{"formula": "InGaZnO₄ (indium gallium zinc oxide)", "sg": "P2/m", "case": "vacancy-nitrogen pair (V_O–N_O), Ga and Zn ordered in rows, charge 0, spin 1/2, on the O site with 2 Ga and 2 Zn at a mean 1.99 Å and the O site with 2 Ga and 2 Zn at a mean 2.03 Å, about C1 symmetry, nucleus: Zn with 4 O at 1.96 to 2.17 Å, 3.32 Å from the atom with the most spin", "xc": "r2SCAN on HSE06 geometries", "remark": "this charge is never the stable one", "quadrupole coupling eQVzz/h of ⁶⁷Zn [MHz]": 34.0, "net spin on the atom (in its Voronoi cell) [electrons]": 0.136}
{"formula": "B4 ZnO", "case": "vacancy-magnesium pair (V_Zn–Mg_Zn), charge +1, spin 3/2, about Cs symmetry, nucleus: Zn with 4 O at 1.94 to 2.00 Å, 2.0 Å from the atom with the most spin, mean of 2 alike, the lower in isotropic coupling's size of 2 such", "xc": "HSE06", "quadrupole coupling eQVzz/h of ⁶⁷Zn [MHz]": 16.8, "field-gradient asymmetry η": 0.31, "net spin on the atom (in its Voronoi cell) [electrons]": 0.005, "net s spin on the atom (in its PAW sphere) [electrons]": -0.005, "net p spin on the atom (in its PAW sphere) [electrons]": -0.006, "net d spin on the atom (in its PAW sphere) [electrons]": 0.016}